HfSe2 monolayer on a polar CuBiP2Se6 monolayer, polar dipole away from HfSe2 → toward HfSe2, √3×√3 on 1×1 rotated 30°, polar layer strained
functional: rev-vdW-DF2
remark: not checked against measurements
change in the vacuum-to-vacuum electrostatic potential difference, Δ(φ_above − φ_below): 0.623 V
ΔCBO (HfSe2 CBM − polar-layer CBM): -0.346 eV
relative electrostatic potential shift ΔV_avg (HfSe2 atomic-site average minus polar-layer atomic-site average): 0.311 V

single-layer HfSe2 stacked on polar single-layer Al2Se3 with the α-In2Se3 structure, 1×1 on 1×1 supercell, polar layer strained to match, on reversing its polarization from pointing away from HfSe2 to pointing toward it
functional: rev-vdW-DF2
remark: not checked against measurements; rough, as the gap is nearly or fully closed
change in the vacuum-to-vacuum electrostatic potential difference, Δ(φ_above − φ_below): 3.165 V
ΔCBO (HfSe2 CBM − polar-layer CBM): -1.357 eV
relative electrostatic potential shift ΔV_avg (HfSe2 atomic-site average minus polar-layer atomic-site average): 1.420 V